Computed values

We ran r²SCAN+rVV10 on a gain peak (mostly the symmetric Ge-H stretch of GeH3 bonded to Ge) in the infrared difference spectrum (after less before, reacting groups only, field normal to the surface, 20 cm-1 line width) of the step GeH4(g) + Cl* → GeH3* + HCl(g) (at a surface Ge atom next to Si) on chlorine-terminated Si(001) 2×1 surface (simulation cell of 2.4 nm²) (remark: the product may have lower forms) and found that its harmonic wavenumber is 2157 cm-1. When the reaction Ta(NMe2)5 → C10H29N5Ta* + H* (by C-H scission; Ta(NMe2)5 = pentakis(dimethylamido)tantalum) at a full inhibitor layer of acetylacetone (enol) (bound by Hacac → C5H7O2* + ½ H2; 2.7 per nm²), less one molecule per cell, on clean copper (111) surface (supercell area of 1.48 nm²) is calculated with rev-vdW-DF2//r²SCAN+rVV10 (remark: not checked against measurements; an unconfirmed saddle; the inhibitors move aside, over an unknown barrier), the transition-state energy (relative to the separated reactants) is -0.14 eV, the activation barrier (from the adsorbed state) is 0.67 eV and the shift of the transition-state energy by the inhibitor (inhibited less uninhibited surface, each at its best site) is 0.19 eV. We ran ωB97M-V//r²SCAN+rVV10 on the reaction O-H* + Hf(MeCp)2Me2 → O-Hf(MeCp)Me2* + MeCpH (Hf(MeCp)2Me2 = dimethylbis(methylcyclopentadienyl)hafnium) at a full inhibitor layer of aniline (bound by aniline + OH* → C6H6N* + H2O; 4.2 per nm²) on amorphous HfO₂ surface with an OH density of 6.7 nm⁻² (supercell area of 1.19 nm²) (remark: not checked against measurements; crowded by its periodic images; from a constrained structure, not a true saddle; one patch of a glass that a learned potential made) and found that its activation barrier (from the adsorbed state) is 6.76 eV. When diethylzinc adsorbed on clean molybdenum (110) surface (supercell area of 1.12 nm²) is calculated with transition-state theory on r²SCAN+rVV10, the Arrhenius activation energy of molecular desorption (250 °C) is 2.00 eV, the log10 of the prefactor of molecular desorption in s⁻¹ (250 °C) is 17.2, the log10 of the rate constant of molecular desorption in s⁻¹ (150 °C) is -6.7, the log10 of the rate constant of molecular desorption in s⁻¹ (250 °C) is -2.1, the log10 of the rate constant of molecular desorption in s⁻¹ (350 °C) is 1.0 and the log10 of the rate constant of molecular desorption in s⁻¹ (450 °C) is 3.2. When the reaction cyclo[CH₂CH₂CH₂CHCH]* → cyclo[CH₂CH₂CHCHCH]* + H* on Si-terminated TaSi₂(10-12) is calculated with rev-vdW-DF2 (remark: not checked against measurements), the reaction energy (each species adsorbed separately) is -0.03 eV. When the reaction O-H* + Si(OH)(OtBu)3 → O-Si(OH)(OtBu)2* + tBuOH (Si(OH)(OtBu)3 = tris(tert-butoxy)(hydroxy)silane) on amorphous SiO2 with 4.1 OH per nm² (1.45 nm² cell) is calculated with r²SCAN+rVV10 (remark: one patch of a glass that a learned potential made; the slab has a lower form), the Bader charge of the reacting H atom at the transition state is 0.65 e and the Bader charge of the reacting Si atom at the transition state is 3.32 e. We ran RPBE//rev-vdW-DF2 on the bond scission of adsorbed SiHF₂ that gives SiHF* and F* on rhodium (111) and found that its activation barrier from the adsorbed reactant is 1.37 eV. When the gas-phase abstraction reaction of WCl₅ with SiH₃ to give WCl₄ and SiH₃Cl is calculated with ωB97X-D3(BJ), the reaction entropy at 298 K and 1 bar is 7.3 J/(mol K) and the zero-point contribution to the reaction enthalpy is 8.6 kJ/mol. When Rh lattice-matched in-plane to an Ag(100) substrate is calculated with RPBE (remark: the same calculation in r2SCAN+rVV10 missed its lab check on wetting), the energy per atom to add monolayer 1 from the unstrained bulk metal (negative if it wets) is 1.34 eV, the energy per atom to add monolayer 2 from the unstrained bulk metal is -0.09 eV, the energy per atom to add monolayer 3 from the unstrained bulk metal is 0.18 eV, the change in surface energy from the first monolayer, against the bulk metal is 2.43 J/m², the binding energy per atom of the first monolayer against free atoms (positive if bound) is 3.64 eV and the energy per atom to bury the first monolayer under the substrate's top layer is -0.60 eV. When the gas-phase dissociative electron attachment e⁻ + MoCl2(PMe3) → MoCl(PMe3) + Cl⁻ is calculated with PBE0-D3(BJ)//ωB97X-D3(BJ) (remark: not checked against measurements), the thermochemical threshold energy at 0 K is 0.53 eV. When the gas-phase reaction Al(CH3CH(CH2)CH3)2(N(CH3)2) → Al(CH3CH(CH2)CH3)(CH3CHCH2)(N(CH3)2) + CH3 is calculated with CCSD(T)//PBE0-D3(BJ) (remark: not checked against measurements), the reaction enthalpy at 298 K is 337.1 kJ/mol. When Ru in place of one Si atom in the top plane of the Si-terminated PtSi(011) surface (axes b < a < c, Ru relaxes off the site) is calculated with rev-vdW-DF2, the height of Ru above the clean surface's top atoms is -1.83 Å, the displacement of Ru from the lattice site is 1.83 Å, the distance from Ru to the nearest Si is 2.26 Å, the distance from Ru to the nearest Pt is 2.58 Å, the Bader charge of Ru is -0.62 e and the largest displacement of a host atom is 0.91 Å. When Li₃Tl (Fm-3m, No. 225) is calculated with RPBE + Boltzmann transport with electron-phonon scattering (remark: the same calculation in r2SCAN missed its lab check on Hall coefficients for a constant mean free path), the ordinary weak-field Hall coefficient at 295 K (negative if electron-like) is 1.86 ×10⁻¹⁰ m³/C and the phonon-limited Hall mobility at 295 K is 11 cm²/(V s). We ran r²SCAN on r²SCAN+rVV10 geometries on reacted GaEt3 (split into C4H10Ga (on Co and Si) and C2H5 (on Si)) on adsorbate-free CoSi₂(111) cut to expose an intact Si-Co-Si sandwich layer (adsorption density 0.91 nm⁻²) (remark: other products may be lower) and found that its work function with the adsorbate is 4.77 eV. We ran r²SCAN + T-matrix and Boltzmann transport on a vacant Al lattice site in aluminum antimonide (F-43m, No. 216) (1E20 defects/cc, defect charge -3, free-carrier scattering off) (remark: this method missed its lab check on dopants that give free carriers; the defect's scattering is probably a little low; the change in the bonds probably reaches beyond the atoms calculated; a lower structure may have been missed; this charge state may not be the stable one) and found that its reduction of the lattice thermal conductivity at 300 K is 71 % and its added thermal resistivity at 300 K is 38 m K/kW. When atomic H adsorbed on Ru(0001) precovered with 7.5 H per nm² (1.59 nm² cell) is calculated with rev-vdW-DF2, the net Bader charge on the adsorbate is -0.25 e, the work function change on adsorption is -0.01 eV and the highest harmonic wavenumber of the adsorbate is 1130 cm-1. When CH₃CHCHC(ads) → CH₃CCHC(ads) + H(ads) on Al-terminated θ-phase CuAl₂(001) is calculated with harmonic transition-state theory on rev-vdW-DF2 (remark: this method missed its lab check on barriers; the surface itself rearranges), the log10 of the backward rate constant in s⁻¹ (300 °C, per site at unit coverages) is 6.0. We ran DFT (PBEsol) on polar orthorhombic ZrO₂ with Ge substituting for 6.25% of the cations ((111) epitaxial film, 0% biaxial strain, alloy modeled by one Zr₃₀Ge₂O₆₄ SQS) (remark: not checked against measurements) and found that its mean static permittivity (at fixed strain) is 27.6, its static permittivity normal to the film (at fixed strain) is 28.8, its mean optical permittivity is 5.46, its static permittivity along the long axis a (at fixed strain) is 21.7, its static permittivity along b (at fixed strain) is 30.2 and its static permittivity along the polar axis c (at fixed strain) is 30.8. When gaseous Pt(C2H4)(CO)3 (name: tricarbonyl(ethylene)platinum) is calculated with binary-encounter-Bethe (BEB) theory on Hartree-Fock orbitals with an ωB97M-V threshold (remark: not checked against measurements; Hartree-Fock's electronic state may differ from DFT's), the electron-impact ionization rate coefficient (Maxwellian electrons, kT = 2 eV) is 5.2e-16 m³/s, the electron-impact ionization rate coefficient (Maxwellian electrons, kT = 3 eV) is 3.6e-15 m³/s, the electron-impact ionization rate coefficient (Maxwellian electrons, kT = 5 eV) is 2.1e-14 m³/s and the electron-impact ionization rate coefficient (Maxwellian electrons, kT = 10 eV) is 1.1e-13 m³/s. When an interstitial Cl atom in ceria (CeO₂) (Fm-3m, No. 225) is calculated with HSE06 hybrid DFT (remark: a lower state may be missing; a further charge may be stable; this method missed its lab check), the highest stable charge is 5 e and the lowest stable charge is -1 e. When W-substitutional Cr in freestanding ML 2H-WSe₂ is calculated with HSE06 hybrid DFT (remark: a hybrid suits the metal reservoir poorly; not checked against measurements), the formation energy when neutral (from bcc Cr and bcc W) is 1.17 eV. We ran r2SCAN meta-GGA on an O atom (bonded to 2 In and 2 Zn; to 2 In and 1 Zn without the defect; 3.32 Å from the defect) at interstitial H (charge -1; as a hydroxyl; nearest metals In at 2.5 Å, In at 2.7 Å, Zn at 2.8 Å, Zn at 2.8 Å and In at 2.9 Å) in a-InGaZnO (In:Ga:Zn = 2:1:1) (remark: such values missed their lab check; a learned potential made the glass; the structure isn't a minimum in HSE06; metals trap two of the electrons, and in HSE06 such forms are almost never as stable as charge +1; includes a lasting rearrangement of the glass) and found that its quadrupole coupling C_Q of ¹⁷O is -1.72 MHz and its field-gradient asymmetry η is 0.68. We ran r²SCAN+rVV10 on Mo(C6H6)2 adsorbed on a full inhibitor layer of aniline (bound by aniline → C6H6N* + ½ H2; 2.0 per nm²), less one molecule per cell, on bare W(110) (1.48 nm² cell) and found that its shortest distance from the molecule's C to the surface's W is 2.18 Å, its shortest distance from the molecule's Mo to the surface's W is 2.55 Å, its height of the precursor's Mo above the undisturbed layer's top heavy atom is -0.3 Å and its net Bader charge of the adsorbed molecule is -2.06 e. When gaseous C5F12⁻ (doublet, much stretched, anion of: perfluoropentane) is calculated with ωB97X-D3(BJ), the least positive Hirshfeld charge on one F atom is -0.46 e, the most positive Hirshfeld charge on one F atom is -0.07 e, the least positive Hirshfeld charge on one C atom is -0.07 e, the most positive Hirshfeld charge on one C atom is 0.18 e, the lowest Hirshfeld spin population on one F atom is 0.00 and the highest Hirshfeld spin population on one F atom is 0.29.